Simulation summary

Co2NiIr3 (P-62m), double counting: fixed, bands: pbesol, kelvin: 600 / PBEsol+DMFT at 600 K with a fixed double counting, paramagnetic / Eg (DMFT, paramagnetic) 0.0 eV / correlation-induced mass enhancement calculated with DMFT 1.76 / γ per formula unit (DMFT) 36.2 mJ/(mol K²) / largest dynamically screened local magnetic moment along a single axis in the paramagnetic phase (DMFT) 0.80 μ_B / maximum instantaneous local moment along a single axis (DMFT) 1.67 μ_B